Calculated properties

formula; space group; system; method; electronic density of states near the Fermi level (within about 0.4 eV) [states/eV per atom]
SrZn2GeSi; I4mm; neutral Ge-on-Si antisite, 25-atom cell; r2SCAN; 0.184